At the r²SCAN+rVV10 level, P63/mmc Sr(10-10) on Fm-3m PbF2(111), fit 2 (remark: this method failed a lab check: work of separation) shows a work of separation of 0.946 J m-2.
According to r²SCAN+rVV10, P-421c Pd4Se(100) on P63/mmc Ru(10-10) has a work of separation of 4.16 J m-2, a shortest nearest-neighbor distance across the interface of 2.58 Å and a V<sub>CPD</sub> of 0.0449 eV.